Simulation summary

1. the gas-phase reaction GeF3Cl → GeF2Cl + F: a collision-limit estimate on r2SCAN-D4//PBE0-D3(BJ) (remark: not checked against measurements) maximum possible log10 k∞ at 200 °C, k∞ in s⁻¹ -37.3, maximum possible log10 k∞ at 300 °C, k∞ in s⁻¹ -27.6, maximum possible log10 k∞ at 400 °C, k∞ in s⁻¹ -20.9
2. amorphous SiO$_{2}$ surface carrying 4.1 × 10¹⁴ OH/cm², band of the symmetric C-H stretch of CH2 bonded to C and Si (one mode per cell) at the reacting site after the step O-H* + Si(nPr)(OMe)3 → O-Si(nPr)(OMe)2* + MeOH, cell area 1.5 nm²: GGA-PBEsol (remark: not checked against measurements; one small patch, and a learned potential made the glass; the product may have lower forms; rough, from few k-points) infrared intensity per cell, sum of the two in-plane polarizations 7.5 km/mol